First-principles data

Task: estimate the GFN1-xTB (tight binding) result for zinc-blende SiGe in F-43m, #216 (+0.75% uniaxial strain along [110]).
Answer: calculated E_gap 0.30 eV
As measured, Si0.5Ge0.5 (alloy, amorphous) has an optical gap of 1.45 eV (film, hydrogenated a-Si,Ge:H, about 50 at.% Ge, glow discharge, Tauc plot).